GGA-PBEsol predicts that AlFe2Si in Fm-3m has a bulk modulus B of 236 GPa. GFN1-xTB (tight binding) gives Cu in Fm-3m a bulk modulus B of 72 GPa. Experimentally, it has a bulk modulus of 131 GPa. PET-OMAD-S (machine-learned potential) predicts that In5AlP2Sb4 in P3m1 has a bulk modulus B of 48 GPa. SevenNet-l3i5 (machine-learned potential) gives Fe2CoNi3B6 in Amm2 a bulk modulus B of 254 GPa.